{"compound": "CdGePAs", "space_group": "C2, monoclinic", "method": "r²SCAN", "energy relative to the ordered Cc structure [meV/atom]": 3.281}